Within r²SCAN, Y3O4Cl in Cmcm is found to have an electron density of states mass of 0.54 m_e, an effective density of conduction states at 300 K of 1e+19 per cm³, a distance to the next conduction band of 0.48 eV, a hole mass of 2.2 m_e, a hole density of states mass of 2.2 m_e and an effective density of valence states at 300 K of 8.3e+19 per cm³. Within r²SCAN, PbP2O7 in P21 is found to have an electron density of states mass of 0.71 m_e, an effective density of conduction states at 300 K of 1.5e+19 per cm³, a distance to the next conduction band of 1.29 eV, a hole mass of 8.2 m_e, a hole density of states mass of 9.4 m_e and an effective density of valence states at 300 K of 7.2e+20 per cm³. Within r2SCAN+rVV10, Cd2AsBr in I-42d is found to have an electron density of states mass of 0.11 m_e, an effective density of conduction states at 300 K of 9.3e+17 per cm³, a distance to the next conduction band of 2.07 eV, a hole mass of 1.1 m_e, a hole density of states mass of 3.3 m_e and an effective density of valence states at 300 K of 1.5e+20 per cm³. Within r2SCAN+rVV10, Rb2CuBr4 in P4/mmm is found to have an electron density of states mass of 15 m_e, an effective density of conduction states at 300 K of 1.5e+21 per cm³, a distance to the next conduction band of its spin of 2.47 eV, a hole mass of 3.1 m_e, a hole density of states mass of 6.6 m_e and an effective density of valence states at 300 K of 4.3e+20 per cm³. C15H18FeLiN in P-1 was studied in r2SCAN+rVV10, where its electron density of states mass equals 9.8 m_e, its effective density of conduction states at 300 K equals 7.7e+20 per cm³, its distance to the next conduction band equals 0.01 eV, its hole density of states mass equals 18 m_e, its effective density of valence states at 300 K equals 2e+21 per cm³ and its distance to the next valence band equals 0.08 eV. Within r²SCAN, Li2PrCoH8 in P-3m1 is found to have an electron density of states mass of 1.4 m_e, an effective density of conduction states at 300 K of 4.3e+19 per cm³, a distance to the next conduction band of 1.25 eV, a hole mass of 0.33 m_e, a hole density of states mass of 0.55 m_e and an effective density of valence states at 300 K of 1e+19 per cm³. SrAgVO4 in P21/m was studied in r²SCAN, where its electron density of states mass equals 1.4 m_e, its effective density of conduction states at 300 K equals 4e+19 per cm³, its distance to the next conduction band equals 0.25 eV, its hole mass equals 3.5 m_e, its hole density of states mass equals 4.9 m_e and its effective density of valence states at 300 K equals 2.8e+20 per cm³. Within r²SCAN, La2O3 in R-3 is found to have an electron density of states mass of 0.66 m_e, an effective density of conduction states at 300 K of 1.4e+19 per cm³, a distance to the next conduction band of 0.84 eV, a hole mass of 2.3 m_e, a hole density of states mass of 6.1 m_e and an effective density of valence states at 300 K of 3.8e+20 per cm³.